First-principles data

formula	functional	remark	result
CuInTe₂(110)/Te(101̄0)	r2SCAN+rVV10	-	work of separation 0.48 J/m²; shortest distance across 2.63 Å; interface dipole 0.36 eV
B(011̄2)/CaO(100)	r2SCAN+rVV10	-	work of separation 1.83 J/m²; shortest distance across 1.51 Å; interface dipole 3.51 eV
BaZrN₂(001)/rhombohedral BaTiO₃(112̄0) interface	r2SCAN+rVV10 with HSE06 band edges	-	valence offset (film less substrate) 3.11 eV; conduction offset (film less substrate) 1.43 eV
vertical MoTeSe/MoSe₂ heterostructure of monolayers	r2SCAN+rVV10 with HSE06 band edges	this method failed a lab check: barrier for holes	hole barrier from the lower sheet into the upper 0.131 eV
Nb3Ga on AlSb(110)	r2SCAN with HSE06 band edges	this method failed its lab check	electron barrier 0.75 eV; hole barrier 0.82 eV
IrO₂(110)/LiTl(110)	r2SCAN+rVV10	-	work of separation 2.66 J/m²; shortest distance across 1.78 Å; contact potential 2.58 eV
amorphous Nd0.7Ca0.3O1.35 on GaN	r2SCAN with hybrid band edges	a learned potential made the glass; this method failed a lab check: barrier for electrons; 4f levels left out	electron barrier 1.775 eV
Zn(0001)/TlBiTe₂(0001)	r2SCAN+rVV10	this method failed a lab check: work of separation	work of separation 0.37 J/m²
cubic C(110)/CaIn₂P₂(0001) interface	r2SCAN+rVV10 with HSE06 band edges	-	valence offset (film less substrate) -1.69 eV; conduction offset (film less substrate) 2.48 eV
Ta₂Ni(211)/LiH(100)	r2SCAN+rVV10	-	shortest distance across 1.98 Å; interface dipole 2.79 eV
6H-SiC(0001)–PtSn interface	r2SCAN with HSE06 band edges	this method failed its lab check	electron barrier 1.51 eV; hole barrier 1.40 eV
Pd(111)/HfO₂(110) (polar orthorhombic hafnia structure) interface	r2SCAN+rVV10 with HSE06 band edges	-	electron barrier 3.46 eV
vertical ZrSeS/PtSeTe heterostructure of monolayers	r2SCAN+rVV10	unreliable, as it has next to no gap	binding energy 14.29 meV/Å²; spacing 3.512 Å; interface dipole 0.251 eV
CrB₄(001)/rhombohedral MoS₂(0001)	r2SCAN+rVV10	this method failed a lab check: work of separation	work of separation 0.81 J/m²
TaS₂(0001)/Si₃Ge(110) [diamond structure (100)]	r2SCAN+rVV10 with HSE06 band edges	this method failed a lab check: a barrier's change between two metals on one substrate	electron barrier 0.13 eV; hole barrier 0.69 eV
tetragonal MoO₂(101)/Sn(100)	r2SCAN+rVV10	-	work of separation 1.13 J/m²; shortest distance across 2.92 Å